Task: estimate the DFT (PBEsol) result for ZrNi₂In₃ (space group P6/mmm, no. 191).
Answer: ΔHf -0.06 eV/atom

Q: What does HSE06 hybrid DFT give for CaMgTi₂O₆ (space group Pmn2₁, no. 31) (remark: doubtful: it includes the strain energy of another functional's geometry)?
A: The ΔHf is -3.16 eV/atom.

Q: What does r2SCAN meta-GGA give for RhCo₅ (space group P6̄2m, no. 189)?
A: The elastic constant C13 is 141.8 GPa, the elastic constant C33 is 419.1 GPa, the elastic constant C44 is 90.60 GPa, the max. atomic spin moment ms is 1.936 μ_B, the Poisson's ratio (Voigt–Reuss–Hill average) is 0.331 and the speed of sound (longitudinal, polycrystalline) is 6.006 km s⁻¹.

Q: What does HSE06+D3(BJ) give for C₁₇H₂₂B₁₀ (space group P1̄, no. 2) (at 1 gigapascals)?
A: The calculated bandgap is 2.52 eV.

Task: estimate the r2SCAN meta-GGA result for NiAg₃ (space group P6₃/mmc, no. 194).
Answer: ΔHf 0.21 eV/atom

Q: What does PBEsol+DMFT give for PbRuO₃ (space group Pnma, no. 62) (at 2 gigapascals)?
A: The calculated bandgap is 0.00 eV.

Q: What does r2SCAN+rVV10 give for Mg2HfAsO6 (space group R3) (remark: doubtful: the average over energy may be far from the value at the Fermi level itself, and can even change the other way)?
A: The density of states within about 0.2 eV of the Fermi energy is 0.358 states/eV per atom.

Task: estimate the HSE06+D3(BJ) result for NbPtS2Se2 (space group Pm) (at 4 GPa).
Answer: density of states within about 0.2 eV of the Fermi energy 0.291 states/eV per atom